Simulation summary

HISS predicts that C15 ZrCo2 in Fd-3m has a DOS within ~0.4 eV of E$_{F}$ of 0.703 states/eV per atom.
MACE-MPA-0 (machine-learned potential) gives SmN in Fm-3m a bulk modulus B of 151 GPa.
SCAN+rVV10 predicts that Pt$_{2}$TeSCl$_{4}$ in P1 has a heat of formation of -0.59 eV per atom.
PBE0@PBE gives the (11$\bar{2}$0) surface of anti-CdCl2-type Cs$_{2}$O (thickness t = 6.2 Å) a calculated E$_{gap}$ of 2.74 eV. In the lab, Cs2O (R-3m) shows a band gap of 2.0 eV (n-type).
MACE-MPA-0 (machine-learned potential) predicts that Mo$_{2}$RhNi in I4/mmm has a bulk modulus B of 252 GPa.
DFT-PBEsol predicts that Hg substituting for In in D019 Ti3In in P63/mmc (1 in 6) (remark: doubtful: the average over energy may be far from the value at the Fermi level itself, and can even change the other way) has a DOS within ~0.4 eV of E$_{F}$ of 1.288 states/eV per atom.
HSE03 predicts that Na2GaBO4 in I-4 has a hole effective mass (harmonic mean over directions) of 2.513 m₀.
r2SCAN+rVV10 gives a neutral interstitial neon atom ($\mathrm{Ne_{i}}$) in BaNi$_{3}$Zn$_{2}$ in P6/mmm (36-atom supercell) a DOS within ~0.4 eV of E$_{F}$ of 0.461 states/eV per atom.
HISS gives the (11-20) surface of La2LuScO6 in P-6m2 (7.5 Å film) a calculated E$_{gap}$ of 4.76 eV.
DFT-r2SCAN gives a neutral N vacancy in CaRhN in P42/mmc (24-atom cell, from the pure elements) a formation energy E$_{f}$ of 3.25 eV.
DFT-HSE06 predicts that the (10$\bar{1}$0) surface of K$_{2}$HF in R$\bar{3}$m (thickness t = 6.7 Å) has a surface energy per unit area of 0.44 J m-2.
DFT-HSE06 gives a neutral Al vacancy (site 1 of 3) in MoRu4Al3 in P4/mmm (32-atom cell) a DOS within ~0.4 eV of E$_{F}$ of 0.364 states/eV per atom.
DFT (LDA) gives a nanosheet of PbMnBr$_{4}$ in P2/m (1L nanosheet) a magnetic moment of 0.83 μB per atom.
DFT-HSE06 predicts that the (101) surface of Rb$_{2}$PdBr$_{4}$Cl$_{2}$ in I4/mmm (thickness t = 11.8 Å) has a surface energy per unit area of 0.06 J m-2.
HSEsol predicts that the (010) surface of Sc4BBrCl4 in C2/m (3.6 Å film) has a calculated E$_{gap}$ of 0.91 eV.
SOGGA predicts that Pd$_{4}$Cu$_{5}$ in I4/mmm has a heat of formation of -0.07 eV per atom.
DFT-r2SCAN gives the (10$\bar{1}$0) surface of ScHfP$_{2}$ in R$\bar{3}$m (thickness t = 10.6 Å) an avg. NN distance r$_{NN}$ of 2.534 Å, a slab thickness between the outermost nuclei of 9.692 Å and a minimum interatomic distance of 2.419 Å.
AM05 gives phosphorus substituting for sulfur (PS) (next to 1 Ag, 3 Ba and 2 Bi) in Ba$_{2}$Ag$_{5}$BiS$_{6}$ in C2/m (1 of 18 replaced) (remark: doubtful: it includes the strain energy of another functional's geometry) a ΔE$_{sub}$ of 1.87 eV.
DFT (LDA) predicts that the (010) surface of Ti$_{4}$CuSi$_{4}$ in C2/m (thickness t = 7.2 Å) has a work function φ of 4.06 eV.
DFT-HSE06 gives the (10$\bar{1}$0) surface of B8 AlP (thickness t = 15.5 Å) a calculated E$_{gap}$ of 0.00 eV. As measured, bulk AlP (F-43m) has a band gap of 2.5 eV (0 K).
DFT-HSE06 predicts that Zr$_{5}$InPb$_{3}$ in P6$_{3}$/mcm has a DOS within ~0.4 eV of E$_{F}$ of 0.515 states/eV per atom.
SCAN gives a neutral Si-on-Mn antisite (site 2 of 2) in Na2MnSiSe4 in P-4 (32-atom cell, from the pure elements) (remark: doubtful: it includes the strain energy of another functional's geometry) a formation energy E$_{f}$ of 3.05 eV.
HISS gives the (110) surface of Mg$_{2}$STe in I$\bar{4}$2d (thickness t = 10.7 Å) a calculated direct band gap of 3.768 eV.
PET-MAD-S 1.6+D3(BJ) (machine-learned potential) gives Cd$_{4}$Zn$_{6}$SeS$_{3}$Te$_{6}$ in Cm a polycrystalline transverse sound velocity of 1.908 km s⁻¹ and a θ$_{D}$ from the mean sound velocity of 212.2 K.
DFT-r2SCAN predicts that a neutral rhodium-on-ruthenium antisite (RhRu) (site 2 of 4) in TaRu$_{2}$RhAl$_{2}$ in P4mm (48-atom supercell) has an average nearest-neighbor outward relaxation at the defect site of 0.009 Å and a largest displacement of a host atom of 0.028 Å.
DFT-PBEsol predicts that Ca$_{4}$Mg in P$\bar{4}$2$_{1}$c has a volume of 38.0 Å^3/atom.
r2SCAN+rVV10 gives Ni3Si in Pm-3m a DOS within ~0.4 eV of E$_{F}$ of 0.597 states/eV per atom.
DFT-r2SCAN gives LaRh$_{6}$Se$_{8}$ in R$\bar{3}$ a lattice parameter a of 9.405 Å and a cell length c of 11.76 Å.
DFT-HSE06 gives the (110) surface of TaNb$_{2}$Mn$_{3}$ in P4/mmm (thickness t = 6.4 Å) a work function φ of 4.45 eV.
DFT-PBEsol predicts that Y substituting for Ta in AlB2-type TaB2 in P6/mmm (6.25% Y) has a DOS within ~0.4 eV of E$_{F}$ of 0.302 states/eV per atom.
DFT-PBEsol predicts that tellurium substituting for sulfur (TeS) in a sheet of NbS$_{2}$H (1 of 18 replaced) (remark: doubtful) has a VBM depth below vacuum of 6.57 eV.
DFT-HSE06 gives Li substituting for As (8-fold site) in NbAs2 in C2/m (1 in 24) a ΔE$_{sub}$ of 2.54 eV.